DFT results

According to HISS, a near-interface V_As in a pseudomorphic In0.5Ga0.5As/InP(001) heterostructure (9.6 angstroms inside the In0.5Ga0.5As from interface 2, at a site with 2 Ga and 2 In bonds) (remark: one site in one model; one charge is only metastable; the defect moves or rebonds away from this site; not converged with the cell's size; the same calculation in HSE06 missed its lab check) has a (-1/-3) charge transition level above the VBM of In0.5Ga0.5As of 1.26 eV and a (-2/-3) charge transition level above the VBM of In0.5Ga0.5As of 1.12 eV.